Simulation summary

TiTaGe2Si2(100) surface in C2, No. 5, 6.4 Å film by DFT-PBEsol → surface energy γ 2.0 J/m²
KI in Pm-3m, (110) surface, 12.3 Å film by DFT-PBE → surface energy γ 0.1 J/m²; vs measured: KI (Fm-3m): surface energy = 0.139 J/m² ((001) face, extrapolated to 0 K, cleavage or contact angle)
PtPdSi2(100) surface in Pmn21, No. 31, 7.1 Å film by DFT-PBE → surface energy γ 1.4 J/m²
zinc-blende MgSe in F-43m, (110) surface, 4.2 Å film by PET-OMAD-S (machine-learned potential) → surface energy γ 0.4 J/m²